Compound	Symmetry	Method	Remark	Energy of mixing from HfTeHI and HfSeHI in the R3m structure [meV/atom]
Hf<sub>4</sub>TeSe<sub>3</sub>H<sub>4</sub>I<sub>4</sub>	R3m	PBE0-1/3	doubtful: it includes the strain energy of another functional's geometry	1.209